Computed values

| crystal | symmetry | functional | result |
|---|---|---|---|
| Ca2Hg2Te | R-3m | DFT-r2SCAN | density 6.96 g/cm3; energy above the convex hull of competing phases 118 meV atom⁻¹; cohesive energy 2.44 eV per atom; total density of states (TDOS) at E_F 0.33 per eV per atom |
| Na2CeSe3 | Cmmm | r2SCAN+rVV10 | density 4.15 g/cm3; energy above the convex hull of competing phases 68 meV atom⁻¹; cohesive energy 4.05 eV per atom |